First-principles data

formula  space group  theory  result
Bi6ZrO12  P1  G0W0@r²SCAN  G₀W₀ onset energy for fast impact ionization by hot electrons 6.82 eV; G0W0 onset energy for rapid impact ionization by hot holes 4.6 eV; one-shot GW lifetime of electrons 15 eV above the bottom of the conduction band 1.03 fs; one-shot GW band gap adopted for the impact-ionization rate calculation 2.82 eV
Ni3AlO6  R3  r2SCAN meta-GGA  formation enthalpy -1.59 eV/atom